Computed values

CrSe3 [#11]
functional: r2SCAN+rVV10
incompressibility: 26 GPa

Sc2Ru3Sn [#65]
functional: r2SCAN
Bader volume averaged over Sc sites: 9.8 Å^3
Bader volume averaged over Ru sites: 20.5 Å^3
Bader volume averaged over Sn sites: 16.6 Å^3

ScHfNiRu [#216]
functional: r2SCAN
Bader volume averaged over Sc sites: 10.1 Å^3
Bader volume averaged over Hf sites: 14.0 Å^3
Bader volume averaged over Ni sites: 17.2 Å^3
Bader volume averaged over Ru sites: 23.4 Å^3

MgTa2O6 [P321]
functional: r2SCAN
energy separation ΔE to the next valence band: 0.00 eV